## indium nitride (P63mc, No. 186), WZ, (10-10)[-12-10] shear loading, other σ_ij = 0
r2SCAN results
distance between the In-N neighbours that the load stretches most (at 0% shear strain): 2.161 Å
distance between the In-N neighbours that the load stretches most (at 1.4% shear strain): 2.163 Å
distance between the In-N neighbours that the load stretches most (at 3.5% shear strain): 2.165 Å
distance between the In-N neighbours that the load stretches most (at 7% shear strain): 2.168 Å
distance between the In-N neighbours that the load stretches most (at 10.5% shear strain): 2.173 Å
distance between the In-N neighbours that the load stretches most (at 14% shear strain): 2.178 Å